Calculated properties

Within LAK on r²SCAN geometries, a Zn atom (bonded to 4 O; 3.61 Å from the defect) at an O vacancy (charge 0; the missing O was bonded to 3 In and 1 Zn; nearest metals In at 1.3 Å, In at 2.1 Å, Zn at 2.2 Å, In at 2.9 Å and Ga at 3.0 Å) in amorphous InGaZnO4 (remark: such values missed their lab check; a learned potential made the glass; the sign means little, as η is near 1) is found to have a ⁶⁷Zn NQCC (C_Q) of -11.7 MHz.